Computed values

compound; symmetry; theory; remark; ΔH_f [eV atom⁻¹]
Hg4S2SeTe; No. 8; DFT-HSE06; -; -0.24
ZrSnSe2Te2; P3m1; DFT (LDA); -; -0.65
HfAu2; No. 191; RPA@r2SCAN; -; -0.40
ordered Ba0.5Ca0.5Si2; No. 119; DFT (LDA); -; -0.41
TiCr2SiC4; P3m1; DFT-PBEsol; -; 0.17
Ni9GaGe2; No. 164; DFT-HSE06; doubtful; -0.32
Al2ZnGeN4; No. 82; PET-OMAD-S (machine-learned potential); -; -0.90
W2IrCo; No. 139; RPA@r2SCAN; -; -0.07
In4GaAs2Sb3; No. 160; DFT (LDA); doubtful: it includes the strain energy of another functional's geometry; -0.11
ilmenite-type ZnGeO3; R-3; DFT (LDA); -; -1.92
Ca2SnI6; No. 12; optB86b-vdW; doubtful: it includes the strain energy of another functional's geometry; -1.63
Ti2Nb2CN3; No. 99; OFR2; doubtful: it includes the strain energy of another functional's geometry; -1.44